DFT results

BCu₂InTe₄ (#82)
functional: derived from a search for surface states (r2SCAN)
remark: may differ on a face or cut of like energy
share of the crystal's semilocal gap that the face keeps: 75 %

CdGaPS (#160)
functional: derived from a search for surface states (r2SCAN)
share of the crystal's semilocal gap that the face keeps: 100 %

AgDySe₂ (#109)
functional: derived from a search for surface states (r2SCAN)
remark: a learned potential puts a cut that couldn't be used 0.10 J/m² lower; the crystal distorts in a learned potential; 4f levels left out
share of the crystal's semilocal gap that the face keeps: 88 %

AgCd₂InS₄ (#31)
functional: derived from a search for surface states (r2SCAN)
share of the crystal's semilocal gap that the face keeps: 95 %

rhombohedral Al4C3 (R-3m)
functional: derived from a search for surface states (r2SCAN)
share of the crystal's semilocal gap that the face keeps: 95 %

O₇Sc₂Ti₂ (#12)
functional: derived from a search for surface states (r2SCAN)
remark: may differ on a face or cut of like energy
share of the crystal's semilocal gap that the face keeps: 95 %

Ag₂AlBSe₄ (#82)
functional: derived from a search for surface states (r2SCAN+rVV10)
share of the crystal's semilocal gap that the face keeps: 100 %

clinopyroxene MgGeO3 (C2/c)
functional: derived from a search for surface states (r2SCAN)
remark: may differ on a face or cut of like energy
share of the crystal's semilocal gap that the face keeps: 97 %